* SnSi4Ge2C in Cm, -4.5% biaxial strain in the (001) plane, other dimensions held: DFT-PBEsol (remark: doubtful) lowest optical phonon at the zone centre (negative if imaginary) 35.90 cm⁻¹